DFT results

With DFT-PBEsol, we obtain for tetragonal In4BiSb2Se (space group I-42m) a bulk modulus of 38 GPa.

With DFT-PBEsol, we obtain for Mg3Ir2Cu (space group Cmmm) a bulk modulus of 127 GPa.